DFT results

## HfO2 (space group Pca21), In on Hf's site, charge 0, spin 1/2, about C1 symmetry, nucleus: Hf with 7 O at 2.04 to 2.22 Å, 2.04 Å from the atom with the most spin
DFT-HSE06 results
remark: a lower, rearranged state exists; the electron may be partly the host's own
local spin population from Voronoi analysis: -0.019 electrons
atomic s spin population ρ$_s$ (PAW sphere): -0.001 electrons
local p-channel spin population (PAW-sphere projection): -0.001 electrons
d contribution to the site's PAW-sphere spin magnetisation: -0.019 electrons